Calculated properties

## SrPdIn2 (110) (Cmcm, no. 63)
RPA, on RPBE's structures results
adsorption energy of CO in the RPA: -0.57 eV

## Hf2Nb3Si4 (100) (P21/c, no. 14)
RPA, on RPBE's structures results
adsorption energy of CO in the RPA: -1.22 eV

## NaAg5In (110) (I-4m2, no. 119), sites: 2
RPA, on RPBE's structures results
remark: relaxed again to a volume 9% larger than its try's
adsorption energy of CO in the RPA: -0.16 eV

## NaSrHg (001) (I4/mmm, no. 139)
RPA, on RPBE's structures results
remark: relaxed again to a volume 12% larger than its try's
adsorption energy of CO in the RPA: -0.16 eV

## L10 MnPd (P4/mmm), (101) surface, sites: 2
RPA, on RPBE's structures results
adsorption energy of CO in the RPA: -0.16 eV

## TaIr3Al2 (001) (P4/mmm, no. 123)
RPA, on RPBE's structures results
adsorption energy of CO in the RPA: -1.28 eV

## CaRuO3 (Pnma), (010) surface, sites: 1
RPA, on RPBE's structures results
adsorption energy of CO in the RPA: -1.43 eV

## HfCuGe (10-11) (P-62m, no. 189), sites: 2
RPA, on RPBE's structures results
adsorption energy of CO in the RPA: -2.02 eV

## Ca2NiAl4Sn2 (001) (I4/mmm, no. 139)
RPA, on RPBE's structures results
adsorption energy of CO in the RPA: -0.17 eV

## Hf2Nb2C3 (C2/m), (31-1) surface
RPA, on RPBE's structures results
adsorption energy of CO in the RPA: -2.15 eV

## Ti3VC4 (Cmmm), (201) surface
RPA, on RPBE's structures results
adsorption energy of CO in the RPA: -0.27 eV

## Hf3GaN (001) (Cmcm, no. 63)
RPA, on RPBE's structures results
adsorption energy of CO in the RPA: -2.46 eV

## WRu3 (P63/mmc), (0001) surface, sites: 2
RPA, on RPBE's structures results
adsorption energy of CO in the RPA: -1.54 eV

## Mg2Rh3P3 (001) (Immm, no. 71), sites: 1
RPA, on RPBE's structures results
adsorption energy of CO in the RPA: -0.34 eV

## Fe2P-type Pd2Ge (10-11)
RPA, on RPBE's structures results
adsorption energy of CO in the RPA: -0.96 eV

## Pr2PtZn (Fm-3m), (110) surface, sites: 2
RPA, on RPBE's structures results
adsorption energy of CO in the RPA: -0.85 eV